Computed values

Compound & Case & Method & Remark & Result \\
\hline
gaseous GaCl(NMe2)2 & name: chlorobis(dimethylamido)gallium & ωB97X-D3(BJ) & - & net atomic charge of gallium in the Hirshfeld scheme 0.54 e; net atomic charge of chlorine in the Hirshfeld scheme -0.24 e; stockholder (Hirshfeld) charge on each dimethylamido ligand -0.15 e \\
gaseous Ga(iPr)3⁻ & doublet, anion of: triisopropylgallium & ωB97X-D3(BJ) & - & net atomic charge of gallium in the Hirshfeld scheme 0.11 e; Hirshfeld charge on each isopropyl ligand -0.37 e; Hirshfeld ρ$_{s}$(Ga) 0.66; Hirshfeld spin population on each isopropyl ligand 0.12 \\
gaseous GaMe(iPr)⁻ & singlet, anion of: isopropyl(methyl)gallium & ωB97X-D3(BJ) & - & net atomic charge of gallium in the Hirshfeld scheme -0.18 e; methyl ligand charge (Hirshfeld) -0.38 e; Hirshfeld partial charge of the i-Pr group -0.44 e \\
gaseous GaCl2(SMe) & name: dichloro(methanethiolato)gallium & ωB97X-D3(BJ) & - & net atomic charge of gallium in the Hirshfeld scheme 0.47 e; Hirshfeld partial charge on each chlorine atom -0.20 e; Hirshfeld charge on the methanethiolato ligand -0.08 e \\
gaseous GaCl(AsH3)⁺ & doublet, cation of: (arsine)chlorogallium & ωB97X-D3(BJ) & - & net atomic charge of gallium in the Hirshfeld scheme 0.55 e; net atomic charge of chlorine in the Hirshfeld scheme -0.10 e; Hirshfeld charge on the arsine ligand 0.55 e; Hirshfeld ρ$_{s}$(Ga) 0.67; Hirshfeld ρ$_{s}$(Cl) 0.13; Hirshfeld spin population on the arsine ligand 0.20 \\
gaseous GaHMe2 & name: hydridodimethylgallium & ωB97X-D3(BJ) & - & net atomic charge of gallium in the Hirshfeld scheme 0.48 e; Hirshfeld charge of the lone H atom attached to the central Ga atom -0.14 e; q$_{Hirshfeld}$ per Me ligand -0.17 e \\
gaseous GaH(OtBu)⁻ & singlet, anion of: (tert-butoxo)hydridogallium & ωB97X-D3(BJ) & - & net atomic charge of gallium in the Hirshfeld scheme -0.20 e; Hirshfeld charge of the lone H atom attached to the central Ga atom -0.26 e; Hirshfeld charge on the tert-butoxide ligand -0.54 e \\
gaseous GaMe2(NiPr2)⁺ & doublet, cation of: (diisopropylamido)dimethylgallium & ωB97X-D3(BJ) & - & net atomic charge of gallium in the Hirshfeld scheme 0.57 e; q$_{Hirshfeld}$ per Me ligand -0.07 e; Hirshfeld charge on the diisopropylamido ligand 0.56 e; Hirshfeld ρ$_{s}$(Ga) 0.02; Hirshfeld ρ$_{s}$ per Me ligand 0.01; Hirshfeld spin population on the diisopropylamido ligand 0.95 \\
gaseous Ga(NMe2)3 & name: tris(dimethylamido)gallium & ωB97X-D3(BJ) & - & net atomic charge of gallium in the Hirshfeld scheme 0.55 e; stockholder (Hirshfeld) charge on each dimethylamido ligand -0.18 e \\
gaseous GaMe2(NiPr2)⁻ & doublet, anion of: (diisopropylamido)dimethylgallium & ωB97X-D3(BJ) & the ion is at best metastable & net atomic charge of gallium in the Hirshfeld scheme 0.10 e; q$_{Hirshfeld}$ per Me ligand -0.32 e; Hirshfeld charge on the diisopropylamido ligand -0.46 e; Hirshfeld ρ$_{s}$(Ga) 0.66; Hirshfeld ρ$_{s}$ per Me ligand 0.1; Hirshfeld spin population on the diisopropylamido ligand 0.15 \\
gaseous GaCl3(py)⁻ & doublet, anion of: trichloro(pyridine)gallium & ωB97X-D3(BJ) & - & net atomic charge of gallium in the Hirshfeld scheme 0.42 e; Hirshfeld partial charge on each chlorine atom -0.33 e; Hirshfeld charge on the pyridine ligand -0.46 e; Hirshfeld ρ$_{s}$(Ga) 0.02; Hirshfeld spin population on each Cl atom 0.01; Hirshfeld spin population on the pyridine ligand 0.97 \\
gaseous GaCl2(NC4H8)⁺ & doublet, cation of: dichloro(pyrrolidino)gallium & ωB97X-D3(BJ) & - & net atomic charge of gallium in the Hirshfeld scheme 0.64 e; Hirshfeld partial charge on each chlorine atom -0.09 e; Hirshfeld charge on the pyrrolidino ligand 0.54 e; Hirshfeld ρ$_{s}$(Ga) 0.04; Hirshfeld spin population on each Cl atom 0.00; Hirshfeld spin population on the pyrrolidino ligand 0.96 \\
gaseous GaBr3(NCMe) & name: (acetonitrile)tribromogallium & ωB97X-D3(BJ) & - & net atomic charge of gallium in the Hirshfeld scheme 0.37 e; Hirshfeld partial charge on each bromine atom -0.22 e; Hirshfeld charge on the acetonitrile ligand 0.30 e \\
gaseous Ga(acac)2 & name: bis(acetylacetonato)gallium & ωB97X-D3(BJ) & - & net atomic charge of gallium in the Hirshfeld scheme 0.63 e; least positive Hirshfeld charge on one acetylacetonato ligand -0.62 e; most positive Hirshfeld charge on one acetylacetonato ligand -0.01 e; Hirshfeld ρ$_{s}$(Ga) 0.02; lowest Hirshfeld spin population on one acetylacetonato ligand 0.00; highest Hirshfeld spin population on one acetylacetonato ligand 0.98 \\
gaseous GaMe2(O2CH)⁻ & doublet, rearranged, anion of: (formato)dimethylgallium & ωB97X-D3(BJ) & - & net atomic charge of gallium in the Hirshfeld scheme 0.16 e; Hirshfeld ρ$_{s}$(Ga) 0.72 \\
gaseous GaMe(OiPr)⁻ & singlet, anion of: isopropoxo(methyl)gallium & ωB97X-D3(BJ) & - & net atomic charge of gallium in the Hirshfeld scheme -0.11 e; methyl ligand charge (Hirshfeld) -0.38 e; OiPr Hirshfeld charge -0.51 e \\
gaseous GaClBr⁻ & singlet, anion of: bromochlorogallium & ωB97X-D3(BJ) & - & net atomic charge of gallium in the Hirshfeld scheme -0.05 e; net atomic charge of chlorine in the Hirshfeld scheme -0.46 e; net atomic charge of bromine in the Hirshfeld scheme -0.49 e \\
gaseous GaHCl⁺ & singlet, cation of: chlorohydridogallium & ωB97X-D3(BJ) & - & net atomic charge of gallium in the Hirshfeld scheme 0.93 e; net atomic charge of hydrogen in the Hirshfeld scheme 0.04 e; net atomic charge of chlorine in the Hirshfeld scheme 0.04 e \\
gaseous GaMe2(nPr)⁺ & doublet, cation of: dimethyl(propyl)gallium & ωB97X-D3(BJ) & - & net atomic charge of gallium in the Hirshfeld scheme 0.64 e; q$_{Hirshfeld}$ per Me ligand 0.00 e; Hirshfeld charge on the propyl ligand 0.37 e; Hirshfeld ρ$_{s}$(Ga) 0.15; Hirshfeld ρ$_{s}$ per Me ligand 0.06; Hirshfeld spin population on the propyl ligand 0.74 \\
gaseous GaOBr & name: bromooxogallium & ωB97X-D3(BJ) & - & net atomic charge of gallium in the Hirshfeld scheme 0.58 e; net atomic charge of oxygen in the Hirshfeld scheme -0.50 e; net atomic charge of bromine in the Hirshfeld scheme -0.08 e \\
gaseous GaCl(NH2)⁺ & singlet, cation of: amidochlorogallium & ωB97X-D3(BJ) & - & net atomic charge of gallium in the Hirshfeld scheme 0.92 e; net atomic charge of chlorine in the Hirshfeld scheme 0.03 e; amido ligand charge (Hirshfeld) 0.05 e \\
gaseous GaH3(CO)⁻ & doublet, anion of: carbonyltrihydridogallium & ωB97X-D3(BJ) & - & net atomic charge of gallium in the Hirshfeld scheme 0.08 e; Hirshfeld partial charge on each hydrogen atom -0.21 e; charge on the carbonyl ligand from Hirshfeld population analysis -0.45 e; Hirshfeld ρ$_{s}$(Ga) 0.17; Hirshfeld spin population on each H atom 0.01; unpaired spin population on the carbon monoxide ligand from Hirshfeld analysis 0.79 \\
gaseous GaH2(SMe)⁺ & doublet, cation of: dihydrido(methanethiolato)gallium & ωB97X-D3(BJ) & - & net atomic charge of gallium in the Hirshfeld scheme 0.61 e; Hirshfeld charge per terminal H on the central Ga atom -0.05 e; Hirshfeld charge on the methanethiolato ligand 0.49 e; Hirshfeld ρ$_{s}$(Ga) 0.04; spin population (Hirshfeld) of each terminal hydrogen attached to the central gallium 0; Hirshfeld spin population on the methanethiolato ligand 0.96 \\
gaseous GaCl2Br⁺ & doublet, cation of: bromodichlorogallium & ωB97X-D3(BJ) & - & net atomic charge of gallium in the Hirshfeld scheme 0.66 e; Hirshfeld q$_{min}$(Cl) -0.01 e; most positive Hirshfeld charge on a single Cl atom 0.06 e; net atomic charge of bromine in the Hirshfeld scheme 0.29 e; Hirshfeld ρ$_{s}$(Ga) 0.01; lowest Hirshfeld spin population among the chlorine atoms 0.00 \\
gaseous GaMe2Ph⁻ & doublet, anion of: dimethyl(phenyl)gallium & ωB97X-D3(BJ) & - & net atomic charge of gallium in the Hirshfeld scheme 0.10 e; q$_{Hirshfeld}$ per Me ligand -0.32 e; Hirshfeld charge on the phenyl ligand -0.45 e; Hirshfeld ρ$_{s}$(Ga) 0.70; Hirshfeld ρ$_{s}$ per Me ligand 0.09; Hirshfeld spin population on the phenyl ligand 0.13 \\
gaseous GaHMe⁻ & singlet, anion of: hydrido(methyl)gallium & ωB97X-D3(BJ) & - & net atomic charge of gallium in the Hirshfeld scheme -0.32 e; Hirshfeld charge of the lone H atom attached to the central Ga atom -0.27 e; methyl ligand charge (Hirshfeld) -0.41 e \\
gaseous GaMe2(vinyl)⁻ & doublet, anion of: dimethyl(vinyl)gallium & ωB97X-D3(BJ) & the ion is at best metastable & net atomic charge of gallium in the Hirshfeld scheme 0.07 e; q$_{Hirshfeld}$ per Me ligand -0.33 e; net Hirshfeld charge of the vinyl fragment -0.41 e; Hirshfeld ρ$_{s}$(Ga) 0.70; Hirshfeld ρ$_{s}$ per Me ligand 0.08; sum of Hirshfeld atomic spin populations over the vinyl ligand 0.13 \\
gaseous Ga(acac)2⁺ & singlet, cation of: bis(acetylacetonato)gallium & ωB97X-D3(BJ) & - & net atomic charge of gallium in the Hirshfeld scheme 0.70 e; Hirshfeld charge on each acetylacetonato ligand 0.15 e \\
gaseous GaCl2(StBu)⁺ & doublet, cation of: (tert-butanethiolato)dichlorogallium & ωB97X-D3(BJ) & - & net atomic charge of gallium in the Hirshfeld scheme 0.54 e; Hirshfeld partial charge on each chlorine atom -0.09 e; Hirshfeld charge on the tert-butanethiolato ligand 0.65 e; Hirshfeld ρ$_{s}$(Ga) 0.03; Hirshfeld spin population on each Cl atom 0.01; Hirshfeld spin population on the tert-butanethiolato ligand 0.95 \\
gaseous GaMe2(nBu) & name: butyldimethylgallium & ωB97X-D3(BJ) & - & net atomic charge of gallium in the Hirshfeld scheme 0.47 e; q$_{Hirshfeld}$ per Me ligand -0.18 e; Hirshfeld charge on the butyl ligand -0.11 e \\
gaseous GaMe2I⁺ & doublet, cation of: iododimethylgallium & ωB97X-D3(BJ) & - & net atomic charge of gallium in the Hirshfeld scheme 0.62 e; q$_{Hirshfeld}$ per Me ligand -0.01 e; net atomic charge of iodine in the Hirshfeld scheme 0.40 e; Hirshfeld ρ$_{s}$(Ga) 0.01; Hirshfeld ρ$_{s}$ per Me ligand 0.02; Hirshfeld ρ$_{s}$(I) 0.95 \\
gaseous GaBr2I⁻ & doublet, anion of: dibromoiodogallium & ωB97X-D3(BJ) & - & net atomic charge of gallium in the Hirshfeld scheme 0.09 e; Hirshfeld partial charge on each bromine atom -0.36 e; net atomic charge of iodine in the Hirshfeld scheme -0.36 e; Hirshfeld ρ$_{s}$(Ga) 0.61; Hirshfeld spin population on each Br atom 0.12; Hirshfeld ρ$_{s}$(I) 0.15 \\